Computed values

Formula & Symmetry & Method & Result \\
\hline
Co4InSe8 & F-43m & r2SCAN meta-GGA & bulk modulus 68 GPa \\
Na2CaPuCl8 & P2/m & r²SCAN+rVV10 & magnetisation 0.14 T \\
Ca2Pd3ZnGa4 & P-4m2 & r2SCAN meta-GGA & states at the Fermi level per eV per atom of its element (Ca 3d) 0.42; states at the Fermi level per eV per atom of its element (Pd 4d) 0.24; states at the Fermi level per eV per atom of its element (Zn 3d) 0.014; states at the Fermi level per eV per atom of its element (Ga 4s) 0.065; states at the Fermi level per eV per atom of its element (Ga 4p) 0.59 \\
Rh2WGa & P4/mmm & r2SCAN meta-GGA & electrons per atom (filled shells, Rh 4d) 8.3; band centre from the Fermi level (filled shells, Rh 4d) -3.39 eV; electrons per atom (filled shells, W 5d) 4.8; band centre from the Fermi level (filled shells, W 5d) -3.20 eV; electrons per atom (filled shells, Ga 4s) 1.0; band centre from the Fermi level (filled shells, Ga 4s) -8.07 eV \\